SiMe3(NMe2) adsorbed on hydroxylated α-Al2O3(1-102), with 4.1 terminal OH and 4.1 bridging OH per nm², coverage 0.82 per nm², intact by ωB97M-V//r2SCAN+rVV10 (remark: not checked against measurements) -> adsorption energy (negative if bound) -0.80 eV
β-Si3N4, oxygen-hafnium pair (O_N–Hf_Si), charge 0, spin 1/2, on the N site with 3 Si at a mean 1.73 Å, about Cs symmetry, nucleus: Si with 1 O at 1.70 Å and 3 N at 1.70 to 1.75 Å, 2.96 Å from the atom with the most spin by PBEsol on HSE06 geometries (remark: this charge is never the stable one; the isotropic part lacks core polarization) -> isotropic hyperfine constant a(²⁹Si) -15.1 MHz, A_dip(²⁹Si) (A∥ = A_iso + 2A_dip) -1.32 MHz
wurtzite GaN co-doped with Sr (8.33% of cation sites) and Hf (8.33% of cation sites), stress-free, one quasi-random Ga40Sr4Hf4N48 cell by r2SCAN+rVV10 -> mean Born effective charge of Ga, ⊥ c 2.68 e, mean Born dynamical charge of Ga along [0001] or [001] (c axis) 2.80 e, mean Born effective charge of Sr, ⊥ c 2.30 e, mean Born dynamical charge of Sr along [0001] or [001] (c axis) 2.49 e, mean Born effective charge of Hf, ⊥ c 3.59 e, mean Born dynamical charge of Hf along [0001] or [001] (c axis) 4.22 e
AbC BcA-stacked parallel CdCl2-on-SnSe2 heterobilayer, sites lettered from the bottom, anions in capitals, strained to a common lattice by optB86b-vdW (remark: not checked against measurements; sensitive to the choice of valence shells) -> relative stacking energy (AbC AbC taken as zero) 3.99 meV per unit cell, vdW gap d_vdW (atomic plane to atomic plane) 3.096 Å
initially clean MgO(100) in which O is replaced by 2 Cl, 0.7 per square nanometre, recoil ejection of MgCl from the surface, kick along the outward normal to the group MgCl as a whole with ligands that it shared with its neighbours, which has 4 Mg-O and 3 Cl-Mg bonds to the surface and whose Mg lies 2.45 Å below the highest atom, 1.41 nm² cell at 0 K, one trajectory after a recoil of 15.18 eV by r2SCAN molecular dynamics -> net rise of the MgCl over the first 7.74 fs 0.540 Å, net rise of the MgCl over the first 15.67 fs 1.06 Å, net rise of the MgCl over the first 23.95 fs 1.56 Å, net rise of the MgCl over the first 32.64 fs 2.04 Å, net rise of the MgCl over the first 43.32 fs 2.56 Å, net rise of the MgCl over the first 54.63 fs 3.03 Å
cubic InP (F-43m, No. 216), oxygen-oxygen pair (O_P–O_P), charge 0, C2v symmetry, local vibrational mode: the highest of 5, shared by the defect's O and O by r²SCAN -> harm. freq. 400 cm^-1, harmonic vibrational frequency (64-site supercell, single k-point) 403 cm^-1, harmonic frequency with ¹⁸O replacing ¹⁶O at both O sites of the defect 379 cm^-1
F diffusion along the fcc Ir Σ3[1-10](112) STGB by RPBE (remark: the same calculation in r2SCAN missed its lab check) -> solute segregation energy from the preferred site in bulk iridium (negative for binding) -1.31 eV
tetragonal rutile SnO2, mercury substituting for tin, in its lowest form at each charge by HSE (remark: the supercell may bias an open shell's anisotropy; not checked against measurements) -> rate of change of formation energy with (001) in-plane biaxial tensile strain at charge 0 -44 meV/%, slope of defect formation energy vs. axial tensile strain, uniaxial stress in the [100] direction, q = 0 -9 meV/%
ordered Hf0.5Zr0.5O2 (Pc, No. 7), manganese substituting for hafnium, polar orthorhombic phase, Hf and Zr in alternate (001) planes, charge -2, spin 5/2, about C1 symmetry, nucleus: O with 1 Hf at 2.08 Å, 2 Zr at 2.11 to 2.20 Å and 1 Mn at 2.34 Å, 2.34 Å from the atom with the most spin by HSE -> N_p↑ − N_p↓ in the atom's PAW sphere 0.018 electrons
C (Fd-3m), As on C's site next to N on C's site, charge +1, spin 1/2, about Cs symmetry, nucleus: C with 4 C at 1.53 to 1.55 Å, 2.34 Å from the atom with the most spin by HSE -> isotropic ¹³C hyperfine coupling constant 24.5 MHz, anisotropic ¹³C HFC A_aniso (A∥ = A_iso + 2A_aniso) 2.41 MHz, Voronoi spin population of the atom 0.021 electrons, local s-channel spin population (PAW-sphere projection) 0.003 electrons, N_p↑ − N_p↓ in the atom's PAW sphere 0.010 electrons
ordered AlSb0.5As0.5 (P-4m2, No. 115), boron substituting for antimony, an ordered alloy by DD-RSH-CAM (remark: not converged with the cell's size; may be too deep) -> emission bandwidth at 300 K for electron capture by a center of charge -1 0.34 eV
monoclinic HfO2, tungsten-silicon pair (W_Hf–Si_Hf), net spin 1 μB at charge -1 and 2 μB at charge -2, in a metastable form at charge -2 by HSE06 + one-dimensional multiphonon theory (remark: may be a broken-symmetry spin state; such values missed their lab check badly, and real capture can be far faster) -> electron capture cross section by direct multiphonon emission at 300 K for the defect in charge state -1 9.6e-17 cm², electron capture cross section by direct multiphonon emission at 150 K for the defect in charge state -1 2.3e-17 cm², electron capture cross section by direct multiphonon emission at 450 K for the defect in charge state -1 1.8e-16 cm², nonradiative electron capture coefficient at 300 K, direct multiphonon emission, for a center initially in charge state -1 8.9e-10 cm³/s, local Arrhenius activation energy of the electron-capture cross-section σ_n at about 300 K, trap charge -1 before capture 0.04 eV
Pd atom inserted into amorphous Pd80Si20, relaxed from the largest voids, mean over sites by r²SCAN (remark: this method missed its lab check; a learned potential made the glass; some hops end in hardly any well; single hops understate the barrier to diffusion) -> energy barrier of the most facile single hop 0.92 eV
(CH3)2NNH2* → N(CH3)2* + NH2* on NH-precovered Mo(110) (10.7 NH/nm²), 1.12 nm² cell by harmonic transition-state theory on r2SCAN+rVV10//rev-vdW-DF2 (remark: the same calculation in rev-vdW-DF2 missed its lab check on clean surfaces' barriers; may be too fast, as any rise to the separated fragments isn't counted; further bonds break past the saddle) -> decadic logarithm of the forward rate coefficient in s⁻¹ at 200 °C 5.3, decadic logarithm of the forward rate coefficient in s⁻¹ at 300 °C 6.5, decadic logarithm of the forward rate coefficient in s⁻¹ at 400 °C 7.4
2H-WS2 (P63/mmc, No. 194), tungsten vacancy, net spin 0 μB at charge 0 and 1 μB at charge -1 by DD-r2SCAN (remark: such values missed their lab check) -> luminescence band width at 0 K for capture of a hole by the defect with charge -1 0.07 eV
aqueous reaction of water with the HfO2 model cluster Hf(OH)3-OHf(OH)3 that breaks the Hf–O bond, no further explicit waters, etchant at 1 mol/L, hydrolysis by ωB97M-V/SMD//B3LYP-D4 (remark: this method missed its lab check; the metal has fewer neighbors than in many solids, so may react far more easily than its film; the metal may hold too few waters; ωB97M-V's barriers on metals are below measured ones; forms with a further bridge, which can be much lower, were left out) -> Gibbs energy of activation at 25 °C taken as the largest increase from the reactants or any preceding minimum 52.7 kJ/mol, decadic logarithm of the Eyring–Polanyi rate per bond in s⁻¹ at 25 °C in neat water 3.6
an Al vacancy near the interface of pseudomorphic Al0.25Ga0.75N on GaN(0001), 1.0 Å into the Al0.25Ga0.75N from interface 2, the N face, (000-1), of GaN against Al0.25Ga0.75N, at a site bonded to 4 N by r²SCAN (remark: one site in one model; the same calculation in HSE06 missed its lab check) -> Hubbard U of the defect level, U_eff, with q = -1 as the middle charge state 0.36 eV, Hubbard U of the defect level, U_eff, with q = -2 as the middle charge state 0.40 eV
MoN (Pnma, No. 62), solute Hf atoms, rich limits set by the pure elements or spontaneous vacancies, ignoring other compounds by r²SCAN (remark: this method missed its lab check; the perfect host can distort, which makes this less sure; this route is in doubt) -> Q (V_Mo mechanism, equilibrium, Mo-rich, from the most stable site) 3.50 eV, N-rich equilibrium activation enthalpy of diffusion via V_Mo, with its most stable site as the zero of energy 2.48 eV
interstitial H in amorphous In-Ti oxide (In:Ti = 5:1), 18 sampled sites that can trap electrons, Fermi level at the conduction band minimum by r²SCAN (remark: a learned potential made the glass; not checked against measurements; single trapped electrons weren't searched, and may be lower in hybrids) -> fraction of sites where charge state +1 has the lowest formation energy 100 %
m-ZrO2, gold substituting for zirconium, net spin 1 μB at charge 0 and 0 μB at charge -1 by r2SCAN + one-dimensional multiphonon theory with HSE06 coupling (remark: one charge is never the lowest (negative U); the host also self-traps holes; from an extrapolated curve; other routes probably dominate; such values missed their lab check badly, and real capture can be far faster) -> direct non-radiative multiphonon capture cross-section for holes at 300 K, defect initially in charge state -1 3.1e-16 cm²
gas-phase oxidative-addition pathway from Pt(CH3)2(CO) + N2H4 to Pt(CH3)2(NH2)2(CO) by ωB97M-V//ωB97X-D3(BJ) (remark: spin-contaminated) -> Eckart tunnelling factor κ at 100 °C for the highest TS 1.4, Eckart tunnelling factor κ at 200 °C for the highest TS 1.3, Eckart tunnelling factor κ at 300 °C for the highest TS 1.2, Eckart tunnelling factor κ at 400 °C for the highest TS 1.1
ferroelectric orthorhombic (Pca2_1) Hf0.5Zr0.5O2(001) sandwiched between RuAl(110) electrodes under short-circuit conditions, 8 cation planes thick, ordered alloy, CsCl-type RuAl strained to fit the film, abrupt single-domain model, polarization counted from cubic fluorite, with 1/2 O added and 1/2 H added for each outermost cation at its top interface, polarized away from the top interface by TASK on r2SCAN+rVV10 geometries (remark: not checked against measurements) -> electron barrier shift ΔΦ_e at the upper interface (nonstoichiometric minus stoichiometric) 0.00 eV
clean anatase TiO2(101) surface, ordered monolayer of the carboxylic acid C9H18O2 (R-COOH → RCOO* + H*, R = octyl, H* on a surface anion), 5.17 molecules per nm², 2 per cell by BEEF-vdW on rev-vdW-DF2 geometries (remark: not checked against measurements) -> average reaction energy per adsorbate (uncoated surface and gas as reference, negative = favourable) -1.23 eV
α-cristobalite SiO2(101) slab carrying 4.9 NH2 per nm² of surface, surface N atom (bonded to H and Si, and to Sn of the adsorbate; donating an H bond to N; level with the adsorbate-free surface's top heavy atom) beside the adsorbed product of the step N-H* + Sn(NMe2)4 → N-Sn(NMe2)3* + HNMe2, coverage 0.61 per nm² by HSE06 ΔSCF on r2SCAN+rVV10 geometries (remark: its lab check passed, but had no case like this; one of several forms of this termination; the surface is metastable, as it has a lower form; the product may have lower forms) -> N 1s core-level binding energy (CLBE, from the surface's pre-adsorption vacuum level, aligned to one measured peak) 401.86 eV
amorphous SiOₓ with x = 1.5 (modelled as Si44O66), reaction Si-O + H2 → Si-H + H-O of one molecule with one Si-O bond, at one 1.63 Å bond picked as typical, with the attacked Si bonded to 3 O and 1 Si, and the leaving O to 2 Si at an angle of 146° to the bond by r2SCAN+rVV10 (remark: the glass is a bond-switching model) -> calculated supercell bandgap at the Γ point prior to insertion of the molecule 3.04 eV, calculated HOMO–LUMO gap of the reactant-complex cell at Γ 3.03 eV, calculated transition-state band gap at Γ 2.90 eV, calculated HOMO–LUMO gap of the product cell at Γ 3.03 eV
unsupported (101) thin film of I41/amd anatase TiO2 with a thickness of 6 metal-atom layers, 2×1 cell, bare, doped with 1 Al for Ti and 1 interstitial H per 39 Å² cell, dopants in the second cation layer by PBEsol on r2SCAN+rVV10 geometries (remark: not checked against measurements) -> solution energy (taking up corundum and H2O and giving off rutile TiO2) 0.055 eV per Al, change in vacuum-level offset upon doping (face nearer the dopants minus far face) -0.10 eV
gas-phase dissociative ionization e⁻ + YCl2(NHtBu) → YCl(NHtBu) + Cl⁺ + 2 e⁻ by r2SCAN-D4//ωB97X-D3(BJ) (remark: not checked against measurements) -> thermodynamic threshold (T = 0 K) 18.42 eV
the gas-phase protolysis RhH(CO)4 + CH3CH2OH → Rh(CH3CH2O)(CO)4 + H2 by ωB97X-D3(BJ) -> r(Rh–O) for the bond formed in the first product 2.01 Å, Mayer bond order (MBO) of the newly formed Rh–O bond in the first product 0.78, partial atomic charge (Hirshfeld) on Rh in product 1 0.27 e, r(H-H) for the newly formed bond in product 2 0.76 Å, H–H Mayer bond order (newly formed bond, second product) 1.00
gas-phase abstraction Ni(Me-amd)2 + H → Ni(CH3NC(CH3)NCH2)(Me-amd) + H2, Me-amd: N,N'-dimethylacetamidinate by PW6B95-D3(BJ)//ωB97X-D3(BJ) (remark: the same calculation in ωB97M-V missed its lab check on transition metals' reaction enthalpies; spin-contaminated) -> enthalpy of reaction at 298 K -94.0 kJ/mol
reaction Al(Me-amd)(CH3)2* → Al(Me-amd)(CH3)* + CH3* on Al/Cu-terminated θ-CuAl2(101), Me-amd: N,N'-dimethylacetamidinate by harmonic transition-state theory on RPBE//rev-vdW-DF2 -> log10 of the reverse reaction rate per site in s⁻¹ at unit coverages and 300 °C 6.6, log10 of the probability of reaction per surface impingement from the gas at 300 °C -11.1
single Ta atom adsorbed at an A-type, square-microfaceted step of Os(0001) by transition-state theory on RPBE with r2SCAN+rVV10's prefactor (remark: the same calculation in r2SCAN+rVV10 missed its lab check on barriers) -> periphery-diffusion hopping rate per path along the foot of the step at 25 °C 1.6e-07 s⁻¹, periphery-diffusion hopping rate per path along the foot of the step at 100 °C 0.0012 s⁻¹, periphery-diffusion hopping rate per path along the foot of the step at 250 °C 32 s⁻¹, periphery-diffusion hopping rate per path along the foot of the step at 400 °C 9000 s⁻¹
Ge dangling bond (backed by two Si and one Ge) with added NH2 near the interface of SiO2 on relaxed Si0.25Ge0.75(001), 1.4 Å into the Si0.25Ge0.75 from interface 1 by HISS (remark: one site in one model; the site was built around H, so may be tight; a lower structure may be missing; the passivant also bonds to other atoms; its depth differs with its charge; not checked against measurements) -> passivation reaction energy (negative = exothermic) with N2 and H2 molecules as reservoirs, E_F at mid-gap of Si0.25Ge0.75 -1.40 eV, passivation ΔE (exothermic negative) for reaction with NH3 giving off 1/2 H2, Fermi level at gap center of Si0.25Ge0.75 -0.17 eV